Formula	Symmetry	System	Functional	Result
Sn2GeSi	Pmm2	-0.75% biaxial strain in the (100) plane	PBE	average DOS within approximately ±0.2 eV of the Fermi level 0.061 states/eV per atom
monoclinic MnCoAs4 (manganese cobalt arsenide)	#10	ε_biax = +1% in the (001) plane	PBEsol	average DOS within approximately ±0.2 eV of the Fermi level 0.455 states/eV per atom; spin polarisation near the Fermi level -61.17 %; maximum site-projected spin moment 0.653 μ_B; strain energy 3.256 meV per atom; average in-plane stress (tensile positive) 3.345 GPa